crystal & symmetry & system & method & result & experiment \\
\hline
iridium oxide & P4$_{2}$/mnm, #136 & neutral hydrogen in an interstitial position, 24 atoms per supercell & DFT (PBE) & largest displacement magnitude among host-lattice atoms 0.290 Å & - \\
wurtzite aluminum nitride(10-10) surface & - & thickness t = 10.8 Å & DFT-LDA & CBM depth below vacuum 2.98 eV & AlN (P63mc): electron affinity = 1.9 eV \\
SnPtS$_{2}$Se$_{2}$ & P2/m, #10 & - & r²SCAN+rVV10 & CBM effective mass 0.56 m0 & - \\
In$_{2}$Ga$_{3}$P$_{2}$As$_{3}$(010) surface & Imm2, #44 & thickness t = 8.1 Å & DFT (PBEsol) & CBM depth below vacuum 4.12 eV & - \\